Computed values

| Crystal | Space group | Theory | Bulk elastic modulus [GPa] |
|---|---|---|---|
| Sr₁₄Sn₃As₁₂ | R3 | DFT-r2SCAN | 40 |